crystal & case & functional & remark & quadrupole coupling C_Q of ⁶⁷Zn [MHz] \\
\hline
a-InGaZnO$_4$ model prepared by cooling at 3 K/ps & Zn atom (bonded to 4 O; 2.07 Å from the defect) at an O vacancy (charge +2; the missing O was bonded to 1 In, 1 Ga and 2 Zn; nearest metals Zn at 2.1 Å, In at 2.2 Å, Zn at 2.3 Å, Ga at 2.6 Å and Ga at 3.6 Å) & LAK on r2SCAN geometries & such values missed their lab check; a learned potential made the glass; includes a lasting rearrangement of the glass & -22.3 \\